First-principles data

α-cristobalite SiO2(101) with 4.9 single silanols per nm², band of the bend of CH bonded to two O (mixed with the O-C stretch of CH bonded to two O; the higher in wavenumber of 2 such; one mode per cell) at the reacting site after the step O-HfCl3* + HCOOH → O-HfCl2(O2CH)* + HCl (earlier: HfCl4 binds at O-H and loses Cl as HCl), 1.6 nm² cell; PBEsol (remark: not checked against measurements; another conformer than in r2SCAN+rVV10; the product may have lower forms; rough, from few k-points); infrared intensity per cell, sum of the two in-plane polarizations: 45 km/mol